First-principles data

According to HSE06 hybrid DFT, Ta2Sr2Ba4O11 in P1, triclinic has a calculated minimum direct band gap of 5.15 eV, a mass density of 6.62 g/cm³ and an E_compound − E_competing phases of -8 meV/atom. According to DFT (PBE), inverse perovskite Ba3GeO in Pnma, orthorhombic has an E_f of -1.33 eV/atom. At the DFT (PBE) level, Au2Nb in P6/mmm, hexagonal shows a shear modulus of 64.5 GPa and an elastic modulus (E) of 173 GPa. According to r²SCAN+rVV10, Na2CaS2 in Pbcn has a mass density of 2.00 g/cm³, an E_compound − E_competing phases of 153 meV/atom and an atomization energy per atom of 3.73 eV/atom. According to r2SCAN meta-GGA, SnBiNaS4 in Pnma, orthorhombic has an E_f of -0.67 eV/atom. At the r2SCAN meta-GGA level, CrBrCl in Pmn21, orthorhombic shows a magnetization M of 1.33 Bohr magnetons per atom. According to r²SCAN+rVV10, FeCuSe2 in Pna21, orthorhombic has a mass density of 5.52 g/cm³ and an atomization energy per atom of 3.95 eV/atom. As measured, FeCuSe2 (eskebornite, Pm-3m) has a density of 5.44 g/cm³ (calculated from X-ray cell). At the r²SCAN+rVV10 level, UO2(OH)2 in Cmce shows a mass density of 6.87 g/cm³, an E_compound − E_competing phases of -8 meV/atom and an atomization energy per atom of 5.47 eV/atom. Experimentally, UO2(OH)2 (Cmce) has a density of 6.73 g/cm³ (α). According to r²SCAN+rVV10, TlRbS in Pnma, orthorhombic has an E_f of -0.89 eV/atom. According to r2SCAN meta-GGA, TiNaCsO3 in Cmcm, orthorhombic has a magnetization M of 0.00 Bohr magnetons per atom. At the r²SCAN+rVV10 level, RbAuS3 in C2/c shows an E_f of -0.50 eV/atom. According to PBEsol+DMFT at 600 K, paramagnetic, MnCaSi in P4/nmm, tetragonal (double counting: following, kelvin: 600) has a DMFT spectral gap in the paramagnetic state of 0.0 eV, a maximum persistent local moment μ_loc (one Cartesian component, paramagnetic DMFT) of 4.3 μ_B and a max. local √⟨m_z²⟩ (DMFT) of 4.37 μ_B.